Computed values

Formula & Space group & Case & Method & Remark & Result \\
\hline
tetragonal NaK$_5$O$_2$Po & P4/mmm & - & r2SCAN+D3(BJ)-ATM & doubtful & mean clamped-ion dielectric constant 3.524; long-wavelength index of refraction (isotropic average) 1.877 \\
rhombohedral PtRbCsH$_2$ & R3m & - & EV93 & - & mean clamped-ion dielectric constant 3.187; long-wavelength index of refraction (isotropic average) 1.785; birefringence (n$_e$ − n$_o$) -0.113 \\
rhombohedral Cs$_2$Ge$_2$O$_3$ & R$\bar{3}$m & - & PBEsol & doubtful & mean clamped-ion dielectric constant 4.895; long-wavelength index of refraction (isotropic average) 2.212 \\
monoclinic In$_2$S$_2$Se & Cc & - & PBEsol & doubtful & mean clamped-ion dielectric constant 6.821; long-wavelength index of refraction (isotropic average) 2.612 \\
BeCd2ZnSe4 & R3m & on the lattice of BeCd2ZnS4 & r2SCAN & - & mean clamped-ion dielectric constant 6.336; long-wavelength index of refraction (isotropic average) 2.517 \\
ZnAl2SnN4 & I-4 & - & PBEsol & doubtful: two programs disagree under PBEsol & mean clamped-ion dielectric constant 5.833; long-wavelength index of refraction (isotropic average) 2.415 \\
Mg4SnGe3N8 & P1 & - & PBEsol & - & mean clamped-ion dielectric constant 5.312; long-wavelength index of refraction (isotropic average) 2.305 \\
monoclinic Al$_2$Te$_3$ & Cm & - & r2SCAN & - & mean clamped-ion dielectric constant 6.884; long-wavelength index of refraction (isotropic average) 2.624 \\
VIrPb & F-43m & - & PBEsol & doubtful & mean clamped-ion dielectric constant 36.65; isotropic average of the lattice thermal conductivity tensor at 300 K 3.377 W/(m K); orientation-averaged phonon thermal conductivity at 300 K for isotopically pure material 3.380 W/(m K); long-wavelength index of refraction (isotropic average) 6.054 \\
HfZrO4 & P-4m2 & 1 + 1 superlattice & LDA & - & mean clamped-ion dielectric constant 5.391; long-wavelength index of refraction (isotropic average) 2.322; birefringence (n$_e$ − n$_o$) -0.101 \\
In2AlGa3As6 & P1 & on the lattice of In2AlGa3P6 & PBEsol & doubtful & mean clamped-ion dielectric constant 11.82; long-wavelength index of refraction (isotropic average) 3.438 \\
tetragonal Al$_3$Ga$_2$InP$_6$ & P$\bar{4}$m2 & - & EV93 & - & mean clamped-ion dielectric constant 8.299; long-wavelength index of refraction (isotropic average) 2.881 \\